Simulation summary

- tetragonal Ni<sub>3</sub>Ta, ε<sub>biax</sub> = +2.4% in the (100) plane: PET-OMat-S (machine-learned potential) ΔE vs. the undeformed cell 10.05 meV atom⁻¹, average in-plane stress (tensile positive) 5.222 GPa
- orthorhombic SnSr<sub>2</sub>O<sub>4</sub> (Cmce, No. 64), ε<sub>biax</sub> = -3% in the (100) plane: r2SCAN+D3(BJ) ΔE vs. the undeformed cell 22.65 meV atom⁻¹, average in-plane stress (tensile positive) -8.573 GPa
- LiAuH2 (R-3m), -1% uniaxial strain along [11-20]: PBEsol0 ΔE vs. the undeformed cell 0.168 meV atom⁻¹, uniaxial stress (tension positive) -0.534 GPa
- monoclinic Cs<sub>5</sub>H<sub>3</sub>F<sub>2</sub> (C2/m, No. 12), +2.4% (001) biaxial strain, out-of-plane dimension fixed: r²SCAN ΔE vs. the undeformed cell 3.619 meV atom⁻¹, average in-plane stress (tensile positive) 0.761 GPa
- MgCN2 (R-3m), +2% biaxial strain in the (0001) plane: WC ΔE vs. the undeformed cell 4.124 meV atom⁻¹, average in-plane stress (tensile positive) 3.188 GPa
- tetragonal AlGaBaSe<sub>4</sub> (P4/nbm, No. 125), ε<sub>biax</sub> = +1.5% in the (001) plane: rVV10 ΔE vs. the undeformed cell 2.402 meV atom⁻¹, average in-plane stress (tensile positive) 0.840 GPa
- hexagonal CdSe, ε<sub>biax</sub> = -1% in the (11-20) plane: GGA-PBEsol ΔE vs. the undeformed cell 1.286 meV atom⁻¹, average in-plane stress (tensile positive) -0.660 GPa
- trigonal Sn<sub>2</sub>ZrS<sub>5</sub>Se (P3m1, No. 156), +1.6% (0001) biaxial strain, out-of-plane dimension fixed: PET-OMat-S+D3(BJ) (machine-learned potential) ΔE vs. the undeformed cell 5.682 meV atom⁻¹, average in-plane stress (tensile positive) 2.391 GPa
- Pt5Au (P4/mmm), +2.4% biaxial strain in the (001) plane: SevenNet-0 (machine-learned potential) ΔE vs. the undeformed cell 5.053 meV atom⁻¹, average in-plane stress (tensile positive) 1.907 GPa
- tetragonal AlPS<sub>4</sub> (I-4, No. 82), ε<sub>biax</sub> = +1% in the (001) plane: r²SCAN ΔE vs. the undeformed cell 0.259 meV atom⁻¹, average in-plane stress (tensile positive) 0.234 GPa
- V3Al (P4/mmm), -2.4% biaxial strain in the (100) plane: MACE-MPA-0 (machine-learned potential) ΔE vs. the undeformed cell 8.847 meV atom⁻¹, average in-plane stress (tensile positive) -4.330 GPa
- hexagonal IrNaTe<sub>2</sub> (P6<sub>3</sub>/mmc, No. 194), ε<sub>biax</sub> = -1.5% in the (0001) plane: LDA ΔE vs. the undeformed cell 4.417 meV atom⁻¹, average in-plane stress (tensile positive) -1.912 GPa
- monoclinic HfCaGeO<sub>5</sub> (C2/c, No. 15), ε<sub>biax</sub> = +3% in the (001) plane: r²SCAN ΔE vs. the undeformed cell 15.23 meV atom⁻¹, average in-plane stress (tensile positive) 5.876 GPa
- monoclinic Ag<sub>3</sub>ScAs<sub>2</sub>O<sub>8</sub> (C2/m, No. 12), under uniaxial strain of +2% in the [010] direction: TM ΔE vs. the undeformed cell 1.668 meV atom⁻¹, uniaxial stress (tension positive) 2.233 GPa
- B3 BeTe, +1.5% uniaxial deformation along [001], cell otherwise fixed: GGA-PBEsol ΔE vs. the undeformed cell 1.329 meV atom⁻¹, uniaxial stress (tension positive) 1.497 GPa
- tetragonal GeSi<sub>7</sub> (P-4m2, No. 115), +4.5% (001) biaxial strain, out-of-plane dimension fixed: GFN1-xTB (tight binding) ΔE vs. the undeformed cell 43.09 meV atom⁻¹, average in-plane stress (tensile positive) 5.843 GPa
- trigonal Zn<sub>5</sub>MgO<sub>6</sub> (P-3m1, No. 164), under uniaxial strain of +1% in the [0001] direction: GGA-PBEsol ΔE vs. the undeformed cell 0.718 meV atom⁻¹, uniaxial stress (tension positive) 2.401 GPa
- CaMn2P2 (P-3m1), +0.75% uniaxial strain along [0001]: SevenNet-l3i5 (machine-learned potential) ΔE vs. the undeformed cell 0.274 meV atom⁻¹, uniaxial stress (tension positive) 0.681 GPa
- trigonal Al<sub>3</sub>NPAs (P3m1, No. 156), under uniaxial strain of +1% in the [1-100] direction: r²SCAN ΔE vs. the undeformed cell 0.445 meV atom⁻¹, uniaxial stress (tension positive) 0.846 GPa
- tetragonal CdZnO<sub>2</sub> (P4/mmm, No. 123), +3.6% uniaxial deformation along [001], cell otherwise fixed: MACE-MPA-0 (machine-learned potential) ΔE vs. the undeformed cell 9.058 meV atom⁻¹, uniaxial stress (tension positive) 6.198 GPa
- monoclinic InSbS<sub>4</sub> (P2/m, No. 10), under uniaxial strain of -0.5% in the [010] direction: rVV10 ΔE vs. the undeformed cell 0.175 meV atom⁻¹, uniaxial stress (tension positive) -0.477 GPa
- monoclinic Al<sub>4</sub>SrO<sub>7</sub> (C2/c, No. 15), +2% (001) biaxial strain, out-of-plane dimension fixed: r²SCAN ΔE vs. the undeformed cell 8.241 meV atom⁻¹, average in-plane stress (tensile positive) 4.803 GPa
- hexagonal GeSb<sub>4</sub>Te<sub>7</sub>, +1.5% uniaxial deformation along [11-20], cell otherwise fixed: r2SCAN+rVV10 ΔE vs. the undeformed cell 1.765 meV atom⁻¹, uniaxial stress (tension positive) 1.178 GPa
- Ag (Fm-3m), +1.5% biaxial strain in the (111) plane: PET-MAD-S 1.6 (machine-learned potential) ΔE vs. the undeformed cell 3.571 meV atom⁻¹, average in-plane stress (tensile positive) 2.080 GPa